Q: What does DFT-LDA give for NbW [Cmmm] (at 10 GPa)?
A: The electronic density of states near the Fermi level (within about 0.2 eV) is 0.566 states/eV per atom and the mean Fermi velocity ⟨vF⟩ is 8.198 10⁵ m/s.